With r²SCAN+rVV10, we obtain for InTaO4(010) covered by tetragonal GeO2(100) a work of separation of 0.32 J/m², a shortest distance across of 2.53 Å and an interface dipole of -0.27 eV.

Calculations on the ZnSnP2(100)/CuBr(100) interface, fit 2 with r²SCAN+rVV10 with HSE06 band edges (remark: not checked against measurements) yield a valence offset (film less substrate) of 0.69 eV and a conduction offset (film less substrate) of 0.22 eV.

Calculations on In substituting for Si at the Ti5Si3(0001)/Si(111) interface (1.95×10¹⁴ per cm²) with HSE06 (remark: another sort of site lies lower; an idealized interface; the same calculation in r2SCAN failed its lab check) yield an electron barrier of 0.68 eV and a hole barrier of 0.48 eV.

With r²SCAN+rVV10 with HSE06 band edges, we obtain for the SiO2(101) [P4_12_12]/Nb2O5(100) interface a valence offset (film less substrate) of -0.52 eV and a conduction offset (film less substrate) of 2.93 eV.

With r²SCAN+rVV10, we obtain for TmNiSb(100) covered by ZrN(100) a shortest distance across of 1.92 Å and an interface dipole of -1.28 eV.

Calculations on Si(111) covered by NaF(100) with r²SCAN+rVV10 yield a shortest distance across of 1.74 Å.

Calculations on amorphous CaO on monolayer MoTe2 with dielectric-dependent PBE0 (remark: a learned potential made the glass; this method failed its lab check) yield a calculated insulator gap of 4.768 eV.

With r²SCAN with HSE06 band edges, we obtain for NiAl/Si(001) (remark: this method failed its lab check) an electron barrier of 0.47 eV and a hole barrier of 0.64 eV.

Calculations on the monolayer h-BN/RuO2(110) interface with r²SCAN+rVV10 yield a unrelaxed work of separation of 0.350 J/m², a spacing of 2.577 Å, a work function of the contact of 5.483 eV and a change of vacuum level on adding the sheet of -0.183 eV.

With r2SCAN, we obtain for YSn3/3C-SiC(001) an interface energy of 1.55 J/m².

Calculations on GaSb(110) covered by tetragonal PbTiO3(100) with r²SCAN+rVV10 yield a work of separation of 0.63 J/m², a shortest distance across of 1.95 Å and an interface dipole of -0.55 eV.

Calculations on the cubic C(110)/AgAlTe2(110) interface with r²SCAN+rVV10 with HSE06 band edges yield a valence offset (film less substrate) of -0.67 eV and a conduction offset (film less substrate) of 2.67 eV.

With HSE06, we obtain for interstitial Cu at the NiSi(101)/Si(111) interface (1.95×10¹⁴ per cm²) (remark: another sort of site lies lower; a lone dopant may differ; an idealized interface; the same calculation in r2SCAN failed its lab check) a segregation energy (from the interior of Si) of -1.83 eV, a segregation energy (from the interior of NiSi) of -1.90 eV, a partition energy (inside NiSi less inside Si) of 0.07 eV and a shift of the electron barrier (doped less clean) of 0.13 eV.

Calculations on BaCeO3(010) covered by HfPdSn(100) with r²SCAN+rVV10 yield a work of separation of 1.66 J/m², a shortest distance across of 1.96 Å and an interface dipole of 2.09 eV.

Calculations on Na as an interstitial at the interface of SiO2 on Si(001), graded model (1.69×10¹⁴ per cm²) with r2SCAN (remark: energies inside the insulator are largely the cost of charging the slab; a lone dopant may differ; an idealized interface; this method failed its lab check) yield an energy relative to the main interface site (as an interstitial, in the interior of Si) of 2.64 eV, an energy relative to the main interface site (as an interstitial, in the interface) of 0.00 eV and an energy relative to the main interface site (as an interstitial, in the interior of SiO2) of 1.31 eV.

With r²SCAN+rVV10, we obtain for monolayer MoS2 on Pb(100) a unrelaxed work of separation of 0.386 J/m², a spacing of 3.207 Å, a work function of the contact of 3.970 eV and a change of vacuum level on adding the sheet of 0.590 eV.